{"formula": "orthorhombic Cs2 Li1 Na1 Se1 Te1", "sg": "#24", "xc": "DFT (PBEsol)", "E_form [eV per atom]": -1.08}
{"formula": "trigonal Al1 C2 Ta2 Zr3", "sg": "#156", "xc": "vdW-DF-cx", "density of states N(E) averaged over approximately E_F ± 0.4 eV [states/eV per atom]": 0.646}